Calculated properties

- amorphous SiO₂ with one OH group to six Si, containing one interstitial Ge atom, charge state +2, ground-state site in each structural model, averaged over models: r²SCAN (remark: this method missed its lab check; the glass is a bond-switching model) nearest-neighbour distance from Ge 1.84 Å